| compound | symmetry | system | method | remark | result |
|---|---|---|---|---|---|
| tetragonal (P42/nmc) Hf0.5Zr0.5O2 with Gd on 3.12% of the cation sites, Sc on 3.12% of the cation sites and compensating vacancies on 1.56% of the O sites | - | stress-free, one quasi-random Hf15Zr15GdScO63 cell | r²SCAN+rVV10 | not checked against measurements | pseudocubic short-axis length 5.074 angstrom; median of the three pseudocubic lattice parameters 5.077 angstrom; longest pseudocubic lattice parameter 5.176 angstrom |
| adsorbed Zn(C2H5)F on Ir(111) | - | - | RPBE//rev-vdW-DF2 | the same calculation in rev-vdW-DF2 missed its lab check on binding energies; some starts fell apart, so it may be short-lived | harmonic-oscillator adsorption free energy at 10 Pa, 200 °C 0.79 eV; harmonic-oscillator adsorption free energy at 10 Pa, 300 °C 1.02 eV; harmonic-oscillator adsorption free energy at 10 Pa, 400 °C 1.26 eV |
| hydroxyl-covered wurtzite-type ZnO(0001) bearing 5.6 bridge-bonded OH groups per square nanometer | - | Cl atom (bonded to Zn of the surface) of reacted AlMe2Cl (split into C2H6Al (on O) and Cl (on Zn)), coverage 0.92 per nm² | r²SCAN+rVV10 | the slab has an unscreened polarization field; other products may be lower | adsorbate–surface Cl–Zn bond length 2.37 angstrom; vertical position with respect to the top non-H surface atom prior to adsorption 0.6 angstrom |
| silicon-I | - | Zr in an interstitial position, charge +2, spin 1, about C3v symmetry, nucleus: Zr with 10 Si at 2.52 to 2.85 Å, part of the defect and with the most spin | DD-PBE0 on HSE06 geometries | hardly checked against measurements for such a metal; the orbital term is left out, and may be large; the isotropic part lacks core polarization | ⁹¹Zr anisotropic hyperfine coupling constant b (A∥ = a + 2b) 2.69 MHz |
| the aqueous oxidation of the Ge-Ge bond of Ge(GeH3)(OH)2-GeH3 (a cluster model of germanium) by ClO⁻ | - | 3 further explicit waters, etchant at 1 mol/L, multistep oxidation | ωB97M-V/SMD//B3LYP-D4 | this method missed its lab check; the change with temperature is unreliable; ωB97M-V's barriers for Ge and SiGe are far above those from measured etch rates | Gibbs energy of activation at 80 °C taken as the largest increase from the reactants or any preceding minimum 97.5 kJ mol⁻¹; log10 of the per-bond transition state theory rate in s⁻¹ at 80 °C in 1 M etchant -1.6 |
| AlN (aluminum nitride) | P63mc | Si_Al at an a-type edge threading dislocation, Burgers vector 1/3⟨11-20⟩, line along [0001], glide plane (1-100), core structure: 4 ring, one defect per 10.0 Å of line | HSE06 on r²SCAN geometries | the same calculation in r2SCAN missed its lab check in Si; the clean core has a lower form, which was corrected for | dislocation binding energy for a Fermi level 0.5 eV above the valence band maximum, positive if attractive 0.84 eV; dislocation binding energy for a Fermi level 3.72 eV above the valence band maximum, positive if attractive 1.32 eV |
| AlH3(N(CH3)3) adsorbed on Rh(111) | - | - | detailed balance with unit sticking on RPBE//rev-vdW-DF2 | the same calculation in rev-vdW-DF2 missed its lab check on binding energies | log10(k_des/s⁻¹) at 200 °C -12.4; log10(k_des/s⁻¹) at 300 °C -7.3; log10(k_des/s⁻¹) at 400 °C -3.8 |
| amorphous InGaZnO4 with a low mass density of 4.75 g cm⁻³ | - | O atom (bonded to 2 In and 1 Ga; to 2 In and 1 Zn without the defect; 2.35 Å from the defect) at an O vacancy holding one H (charge +1; as H on metal; the missing O was bonded to 2 In and 1 Ga; nearest metals Ga at 1.9 Å, In at 2.4 Å, In at 2.9 Å, Zn at 3.3 Å and Zn at 4.0 Å) | r2SCAN | such values missed their lab check; a learned potential made the glass | C_Q (e²qQ/h) of ¹⁷O 5.79 MHz; quadrupolar asymmetry parameter ηQ 0.40 |
| La on Al's site in a stack of amorphous Al2O3 between Mo(110) electrodes with 6.2 more O per nm² | - | 5.5 Å from the electrode's outer plane at interface 1, in the amorphous Al2O3, at a site bonded to 5 O, 8.9×10¹³ per cm² | r2SCAN | one site in one model; the defect moves or rebonds away from this site; another charge is nearly as low | number of electrons donated to the metal gate by the defect, Bader partitioning -0.20; QTAIM atomic charge of La 2.23 e; shortest interatomic distance from the La atom to a bonded neighbor, O 2.29 angstrom |
| perovskite cell of 8 CaTiO3 units with co-substitution of 1 Ti by Mg and 2 Ca by La | - | lowest arrangement found, stress-free, space group P1 | HSE06 on r²SCAN+rVV10 geometries | not checked against measurements | theoretical band gap Eg 3.86 eV |
| bare molybdenum (110) substrate | - | band of the symmetric Mo-F stretch of F bonded to three Mo (one mode per cell) at the reacting site before the step F* + H* → HF (earlier: HF dissociates at a bond to H), 1.1 nm² cell | PBEsol | such values missed their lab check in r2SCAN+rVV10 | harmonic normal-mode frequency 406 cm⁻¹ |
| OH-terminated amorphous SiO2 (4.1 OH nm⁻²) | - | reaction O-H* + HfCp(OMe)3 → O-Hf(C5H5)(OMe)2* + MeOH (HfCp(OMe)3 = (cyclopentadienyl)trimethoxohafnium) at a full inhibitor layer of (dimethylamino)trimethylsilane (bound by SiMe3(NMe2) + H* → SiC3H9* + C2H7N; 2.8 per nm²), 1.45 nm² cell | optB88-vdW//r²SCAN+rVV10 | not checked against measurements; one patch of a glass that a learned potential made; the slab has a lower form | ETS − E(separated reactants) 0.47 eV; barrier height measured from the adsorbed state 1.44 eV; ETS(inhibited) − ETS(uninhibited), each at its best site 1.74 eV; reaction energy to the adsorbed products, relative to the separated reactants 0.37 eV; energy of the separated products relative to the separated reactants 0.67 eV |